DFT results

Q: What does MACE-MPA-0 (machine-learned potential) give for a neutral O vacancy (next to 2 Si and 1 Sn) in SnSi3O8 [C2/m] (48-atom cell, from the pure elements)?
A: The formation energy is 5.11 eV.

Task: estimate the r²SCAN result for the H_i× defect in rhombohedral SnSi11 (tin silicide) [R3] (Si-rich limit, 24-atom supercell).
Answer: formation energy 1.66 eV

Q: What does GGA-PBEsol give for the V_P× defect (next to 6 Ti) in hexagonal WTiCP [P-6m2] (32-atom supercell, elemental reference states) (remark: doubtful: it includes the strain energy of another functional's geometry)?
A: The formation energy is 2.92 eV.

Q: What does SevenNet-l3i5 (machine-learned potential) give for the V_Hf× defect in C15 Fe2Hf [Fd-3m] (Fe-rich limit, 24-atom supercell)?
A: The formation energy is 1.60 eV.

Q: What does GGA-PBEsol give for a neutral Sc vacancy in Y2ScAlO6 [R-3] (40-atom cell, from the pure elements)?
A: The formation energy is 12.99 eV.

Q: What does revPBE give for the Si_i× defect in trigonal ordered Si0.5Sn0.5 [P3m1] (Si-rich limit, 24-atom supercell) (remark: doubtful: it includes the strain energy of another functional's geometry)?
A: The formation energy is 3.38 eV.

Task: estimate the GGA-PBE result for the V_Al× defect (next to 3 As and 1 Sb) in trigonal ordered AlAs0.5Sb0.5 [P3m1] (36-atom supercell, elemental reference states) (remark: doubtful).
Answer: formation energy 2.88 eV

Task: estimate the PBE+D4 result for the V_Ca× defect in rhombohedral cesium calcium hydride [R-3m] (45-atom supercell, -1% in-plane biaxial strain, (111)-oriented in the ordered crystal's frame, pure-element reservoirs) (remark: doubtful: it includes the strain energy of another functional's geometry).
Answer: formation energy 7.11 eV